First-principles data

DFT (LDA) predicts that Sb substituting for Ge (site 2 of 3) in Ge3Si3N8 (Cc) (1 in 6) (remark: doubtful: the moment doesn't fit the electron count, so bands are partly filled on this k-mesh) has a net spin magnetic moment per cell of 0.721 μB and a largest local spin magnetic moment μ_spin of 0.207 μB. r2SCAN+rVV10 gives P on the S site (P(S)) (6-fold site) in CsFeS2 (#44) (1 in every 16 substituted) a net spin magnetic moment per cell of 1 μB and a largest local spin magnetic moment μ_spin of 3.269 μB. r2SCAN0 predicts that a neutral Al-on-P antisite (Al(P)) in wurtzite AlP (#186) (supercell size: 36 atoms) has a net spin magnetic moment per cell of 2 μB and a largest local spin magnetic moment μ_spin of 0.196 μB. DFT (LDA) predicts that C on the N site (C(N)) (site 4 of 4) in GeSi2N4 (#11) (1 in every 16 substituted) has a net spin magnetic moment per cell of 1 μB and a largest local spin magnetic moment μ_spin of 0.327 μB. r2SCAN+D3(BJ)-ATM gives Te substituting for Br in K4Cl3Br (R-3m) (1 in 4) a net spin magnetic moment per cell of 1 μB and a largest local spin magnetic moment μ_spin of 0.625 μB. DFT-PBE gives a neutral native F interstitial (F(i)) in KAuF4 (#140) (supercell size: 24 atoms) a net spin magnetic moment per cell of 1 μB and a largest local spin magnetic moment μ_spin of 0.406 μB. PBE+D3 gives a neutral Na-on-Lu antisite (Na(Lu)) in LuNaSSe (#109) (supercell size: 32 atoms) (remark: doubtful: the moment doesn't fit the electron count, so bands are partly filled on this k-mesh) a net spin magnetic moment per cell of 0.921 μB and a largest local spin magnetic moment μ_spin of 0.176 μB. DFT-r2SCAN gives Zn on the Mg site (Zn(Mg)) in Mg2VBr6 (#162) (1 in every 6 substituted) a net spin magnetic moment per cell of 9 μB and a largest local spin magnetic moment μ_spin of 2.668 μB. DFT-PBE gives the neutral In vacancy (V(In)) (site 2 of 2) in In2Ga3Sb5 (#8) (supercell size: 30 atoms) (remark: doubtful: the moment doesn't fit the electron count, so bands are partly filled on this k-mesh) a net spin magnetic moment per cell of 0.553 μB and a largest local spin magnetic moment μ_spin of 0.047 μB. DFT-r2SCAN predicts that a neutral Al vacancy (next to 1 As and 3 P) in Al2PAs (R3m) (28-atom cell) has a net spin magnetic moment per cell of 3.001 μB and a largest local spin magnetic moment μ_spin of 0.302 μB. AM05 predicts that a neutral Ti-on-Ba antisite in Ba2SnTiO6 (Amm2) (30-atom cell) (remark: doubtful: the moment doesn't fit the electron count, so bands are partly filled on this k-mesh) has a net spin magnetic moment per cell of 1.387 μB and a largest local spin magnetic moment μ_spin of 0.847 μB. DFT-PBEsol predicts that P on the C site (P(C)) in 3C-SiC (#216) (1 in every 27 substituted) (remark: doubtful) has a net spin magnetic moment per cell of 0.190 μB and a largest local spin magnetic moment μ_spin of 0.001 μB. LAK gives Ta substituting for Ti in Ti2SiGeO8 (Immm) (1 in 6) (remark: doubtful) a net spin magnetic moment per cell of 0.969 μB. WC predicts that Sn substituting for Al in Sc2LaAlO6 (R3) (1 in 4) has a net spin magnetic moment per cell of 1 μB and a largest local spin magnetic moment μ_spin of 0.329 μB. PBE+D3(BJ) predicts that a neutral native N interstitial (N(i)) in wurtzite GaN (supercell size: 36 atoms) has a net spin magnetic moment per cell of 1 μB and a largest local spin magnetic moment μ_spin of 0.210 μB. r2SCAN+D3(BJ)-ATM gives Er on the Ti site (Er(Ti)) in TiSi2O6 (#5) (1 in every 4 substituted) a net spin magnetic moment per cell of 4 μB and a largest local spin magnetic moment μ_spin of 3.215 μB. DFT-r2SCAN predicts that neutral F at an interstitial site (F(i)) in HfZrGe2O8 (#5) (supercell size: 24 atoms) has a net spin magnetic moment per cell of 1 μB and a largest local spin magnetic moment μ_spin of 0.262 μB. DFT (LDA) gives the neutral P vacancy (V(P)) (site 2 of 5) in In4AlP5 (#8) (supercell size: 30 atoms) (remark: doubtful) a net spin magnetic moment per cell of 0.000 μB and a largest local spin magnetic moment μ_spin of 0.000 μB. DFT-PBE predicts that N substituting for O in delafossite PdCoO2 (R-3m) (25% N) has a net spin magnetic moment per cell of 0.535 μB and a largest local spin magnetic moment μ_spin of 0.367 μB. DFT (LDA) predicts that the neutral Mn vacancy (V(Mn)) in perovskite RbMnF3 (#221) (supercell size: 30 atoms) has a net spin magnetic moment per cell of 3 μB and a largest local spin magnetic moment μ_spin of 4.770 μB. PBEsol+D3(BJ) predicts that the neutral As vacancy (V(As)) in InAl2P2As (#156) (supercell size: 24 atoms) (remark: doubtful: the moment doesn't fit the electron count, so bands are partly filled on this k-mesh) has a net spin magnetic moment per cell of 0.778 μB and a largest local spin magnetic moment μ_spin of 0.055 μB. rSCAN gives In substituting for Sn in gamma-SnF2 (P41212) (1 in 8) a net spin magnetic moment per cell of 1 μB and a largest local spin magnetic moment μ_spin of 0.452 μB. DFT-PBEsol gives a neutral Si vacancy in MoMn2Si (Fm-3m) (32-atom cell) a net spin magnetic moment per cell of 3.757 μB and a largest local spin magnetic moment μ_spin of 0.369 μB. DFT (LDA) gives Cl on the Se site (Cl(Se)) in Mg4TeSe3 (#215) (1 in every 12 substituted) (remark: doubtful: the moment doesn't fit the electron count, so bands are partly filled on this k-mesh) a net spin magnetic moment per cell of 0.750 μB and a largest local spin magnetic moment μ_spin of 0.083 μB.